Computed values

At the DFT-HSE06 level, tetragonal CdTl₂GeTe₄ (I4̄2m) shows a calculated minimum vertical gap between the valence and conduction bands of 0.98 eV.
At the DFT-r2SCAN level, pseudowollastonite-type SrSiO₃ shows a total magnetic moment per atom of 0.00 μB/atom.
According to r2SCAN+D4, monoclinic Ga₂Se₅ (C2/m) has a compression modulus of 22 GPa.
At the r2SCAN+rVV10 level, a monoclinic HgCu₃Te₂(001) slab (C2/m) shows a vacuum work function of 5.03 eV.
According to DFT-r2SCAN, Hf3ZrO (Cm) has a calculated density of 11.49 g/cm^3, a decomposition energy (negative if stable) of 59 meV atom⁻¹, an E_coh per atom of 6.67 eV/atom and a total DOS at the Fermi energy of 0.53 per eV per atom.
At the DFT-r2SCAN level, tetragonal ordered Ti₂Ga₀.₅Al₂.₅ (P4/m) shows a calculated band gap of 0.00 eV.
At the r2SCAN+U level, Sr2TaVO6 (I4/m) shows a compression modulus of 173 GPa.
At the DFT-HSE06 level, tetragonal HgNa₂O₂ (I4/mmm) shows a calculated band gap of 2.95 eV.